Q: What does GGA-PBEsol give for BeZnCd₂Se₄ (P4̄2m)?
A: The electron effective mass m* is 0.11 m₀.

Task: estimate the rev-vdW-DF2+SOC result for CdSnCl₆ (R3̄).
Answer: electron effective mass m* 0.46 m₀

Task: estimate the r2SCAN+D3(BJ) result for NaLiMgS₂ (P3m1).
Answer: electron effective mass m* 0.30 m₀

Q: What does LDA give for Sc₂Se₃ (P2₁/m)?
A: The electron effective mass m* is 0.64 m₀.

Task: estimate the LDA result for In₂Ga₄AlP₇ (Imm2).
Answer: electron effective mass m* 0.10 m₀

Task: estimate the GGA-PBEsol result for HgWO₄ (I4₁/a).
Answer: electron effective mass m* 0.53 m₀

Task: estimate the PBEsol+D3(BJ) result for ordered Mg₀.₅Cd₀.₅Se₀.₂₅S₀.₇₅ (P1).
Answer: electron effective mass m* 0.17 m₀

Task: estimate the GGA-PBEsol result for Li₂PbGeSeS₃ (Cm).
Answer: electron effective mass m* 0.36 m₀

Q: What does vdW-DF2 give for InAl₆P₇ (Imm2) (remark: doubtful)?
A: The electron effective mass m* is 0.39 m₀.

Q: What does r2SCAN+D3(BJ) give for ZrSn3SSe7 (P3m1)?
A: The electron effective mass m* is 0.50 m₀.

Q: What does r²SCAN give for BaTiN₂ (I4̄2d)?
A: The electron effective mass m* is 1.55 m₀.

Task: estimate the GGA-PBEsol result for CaPb2SnTe4 (P2/m) (remark: doubtful).
Answer: electron effective mass m* 0.12 m₀

Q: What does revTPSS give for HfFeIrAl (F4̄3m) (remark: doubtful)?
A: The electron effective mass m* is 0.29 m₀.

Q: What does r2SCAN+D3(BJ) give for HgGaBr₄ (P1̄)?
A: The electron effective mass m* is 1.27 m₀.

Q: What does LDA give for ordered CoPSe₀.₂₅S₀.₇₅ (R3)?
A: The electron effective mass m* is 2.58 m₀.

Q: What does r²SCAN give for PbSi4C5 (I-4)?
A: The electron effective mass m* is 0.34 m₀.

Task: estimate the SCAN result for La₂S₂HF (P6̄m2).
Answer: electron effective mass m* 0.47 m₀

Q: What does TASK give for Zn2HgBiI3 (Pm) (remark: doubtful: the gap is so narrow that the bands may be inverted)?
A: The electron effective mass m* is 0.07 m₀.

Task: estimate the r²SCAN result for Zn6SeTe5 (Pmm2).
Answer: electron effective mass m* 0.12 m₀

Q: What does GGA-PBEsol give for BeHgZn₂Te₄ (P4̄m2)?
A: The electron effective mass m* is 0.08 m₀.

Q: What does r²SCAN give for ordered KNa₀.₅Li₀.₅Te (P4̄m2)?
A: The electron effective mass m* is 0.26 m₀.

Task: estimate the r²SCAN result for Fr₂NaGaCl₃F₃ (Fmm2).
Answer: electron effective mass m* 0.47 m₀

Q: What does r²SCAN give for Ca4SeTe3 (Cmmm) (remark: doubtful)?
A: The electron effective mass m* is 0.37 m₀.

Task: estimate the LDA result for Sr2BiI (R-3m).
Answer: electron effective mass m* 0.32 m₀

Task: estimate the vdW-DF-cx result for Sc3In2Al2N7 (R-3m).
Answer: electron effective mass m* 0.39 m₀

Q: What does r²SCAN give for InPO4 (F-43m)?
A: The electron effective mass m* is 0.52 m₀.

Task: estimate the GGA-PBEsol result for RbLi₂InCl₆ (R3̄).
Answer: electron effective mass m* 0.77 m₀

Task: estimate the r2SCAN+SOC result for Cu₂MgSiSeTe₃ (Cm) (remark: doubtful).
Answer: electron effective mass m* 0.36 m₀

Task: estimate the GGA-PBEsol result for CsKNb2O6 (R3m).
Answer: electron effective mass m* 1.17 m₀

Q: What does HSE12s give for BaTaN₃ (Cmcm)?
A: The electron effective mass m* is 0.51 m₀.

Task: estimate the HSE06 result for Zn₇S₂Se₃Te₂ (R3m).
Answer: electron effective mass m* 0.15 m₀

Task: estimate the GGA-PBEsol result for Cs2Ag2TiS4 (C222).
Answer: electron effective mass m* 0.68 m₀